Simulation summary

Cr4GeC2As (P-6m2) was studied in HSE06 hybrid DFT, where its net magnetic moment μ equals 1.18 μB per atom.
Within HSE06 hybrid DFT, Ru2Rh3Pt2 (C2/m) is found to have a calculated energy gap of 0.00 eV.
Within DFT (PBEsol), ScCr6Ge6 (P6/mmm) is found to have a N(E) within ~0.4 eV of EF of 0.792 states/eV per atom.
Within HSE06 hybrid DFT, the CaTiF6 (0 1 0) surface (C2/m) (11.6 Å thin film) is found to have an EA of 4.23 eV.